Ta$_2$OsIr$_2$NiZn$_2$ in C222, P-4m2 order by DFT (r2SCAN) => D(E) averaged from about 0.4 eV below to about 0.4 eV above E$_F$ 0.421 states/eV per atom
FeCo2Ni9 in P4/mmm, at 2 GPa by HSEsol => D(E) averaged from about 0.4 eV below to about 0.4 eV above E$_F$ 0.289 states/eV per atom, degree of spin polarisation around E$_F$ -24.28 %, largest on-site spin moment 3.443 μB
TiIrSi (titanium iridium silicide) in Pnma by rSCAN => D(E) averaged from about 0.4 eV below to about 0.4 eV above E$_F$ 0.599 states/eV per atom
Pt5Ni in P4/mmm, spins alternating (001) planes by hybrid DFT (HSE06) => D(E) averaged from about 0.4 eV below to about 0.4 eV above E$_F$ 0.592 states/eV per atom, degree of spin polarisation around E$_F$ -32.20 %, largest on-site spin moment 1.306 μB
ordered Ta$_{0.25}$Nb$_{0.75}$N in P2$_1$/m, at 12 GPa by DFT (r2SCAN) (remark: doubtful: the cell's symmetry or starting geometry may have kept it from a lower structure) => D(E) averaged from about 0.4 eV below to about 0.4 eV above E$_F$ 0.340 states/eV per atom
Ni3AuSn2 in P63/mmc, +1.5% biaxial strain in the (0001) plane by DFT (r2SCAN) => D(E) averaged from about 0.4 eV below to about 0.4 eV above E$_F$ 0.531 states/eV per atom, E(ε) − E(0) 6.081 meV/atom, average in-plane normal stress (+ tensile, − compressive) 3.905 GPa
Ti$_2$Si$_2$MoC$_5$ in P3m1, P3m1 order with 12% unlike pairs by BLYP => D(E) averaged from about 0.4 eV below to about 0.4 eV above E$_F$ 0.334 states/eV per atom
Sc-Nb-Ru compound ScNbRu in Pmmm by DFT-PBEsol => D(E) averaged from about 0.4 eV below to about 0.4 eV above E$_F$ 0.796 states/eV per atom
Sn$_3$Ge$_{12}$C in P3m1 by DFT-PBEsol => D(E) averaged from about 0.4 eV below to about 0.4 eV above E$_F$ 0.162 states/eV per atom
Pd-Ni compound Pd$_4$Ni in R-3m, spins ferromagnetic by DFT-PBEsol => D(E) averaged from about 0.4 eV below to about 0.4 eV above E$_F$ 1.553 states/eV per atom, degree of spin polarisation around E$_F$ -30.25 %, largest on-site spin moment 0.874 μB
Cr$_3$S$_4$ (chromium sulfide) in R-3 by DFT (r2SCAN) (remark: doubtful: the average over energy may be far from the value at the Fermi level itself, and can even change the other way) => D(E) averaged from about 0.4 eV below to about 0.4 eV above E$_F$ 0.641 states/eV per atom
Ru-Sn compound RuSn$_2$ in I4/mcm by DFT (r2SCAN) => D(E) averaged from about 0.4 eV below to about 0.4 eV above E$_F$ 0.628 states/eV per atom, Hill-averaged shear modulus G$_H$ 68.55 GPa, modulus of elasticity (Hill average) 175.5 GPa, elastic constant C$_{11}$ 232.7 GPa, elastic constant C$_{12}$ 86.27 GPa, elastic constant C$_{13}$ 85.56 GPa